Computed values

Within scalar-relativistic PBE0, an isolated pair of neutral Be and Zr atoms (lowest electronic state found, relative to the separate atoms) (remark: not checked against measurements) is found to have an interaction energy at a separation of 0.35 Å of 994.6 eV, an interaction energy at a separation of 0.4 Å of 708.4 eV, an interaction energy at a separation of 0.45 Å of 514.1 eV, an interaction energy at a separation of 0.5 Å of 381.1 eV, an interaction energy at a separation of 0.6 Å of 222.3 eV and an interaction energy at a separation of 0.7 Å of 137.3 eV.
Within HSE06-D3(BJ)//r2SCAN+rVV10, the reaction Hf(NH3)2* + 4 F* → Hf vacancy + HfF4(NH3)2(g) at a top Hf atom (originally bonded to 5 F and 1 O) on amorphous HfO2 (6.7 F nm⁻²) (1.19 nm² surface cell) (remark: not checked against measurements; a state may be metastable; one patch of a glass that a learned potential made; the surface is metastable, as it has a lower form) is found to have a desorption energy of the volatile etch product of 4.29 eV.
Within B2GP-PLYP-D3(BJ)//ωB97X-D3(BJ), the gas-phase dissociation GeMe(NH2)3 → Ge(NH2)3 + CH3 (remark: not checked against measurements) is found to have a bond dissociation energy D_0 of 3.30 eV.
The reaction [C5H7O2]* + Ru(tmm)(CO)3 → [C5H7O2]Ru(tmm)(CO)2* + CO (Ru(tmm)(CO)3 = tricarbonyl(trimethylenemethane)ruthenium) at a full inhibitor layer of acetylacetone (enol) (bound by Hacac + OH* → C5H7O2* + H2O; 3.0 per nm²), less one molecule per cell, on hydroxylated m-ZrO2(-111) slab carrying 4.5 bridging OH per nm² (1.33 nm² slab cell, gas phase at 10 Pa) was studied in transition-state theory on rev-vdW-DF2//r2SCAN+rVV10 (remark: not checked against measurements; from a constrained structure, not a true saddle; the reference layer relaxed to a lower form; with estimated vibrations), where its log10 of the site-normalised net rate (s⁻¹) at 150 °C, parallel reactions not considered equals -24.3, its log10 of the site-normalised net rate (s⁻¹) at 250 °C, parallel reactions not considered equals -19.7 and its log10 of the site-normalised net rate (s⁻¹) at 350 °C, parallel reactions not considered equals -16.6.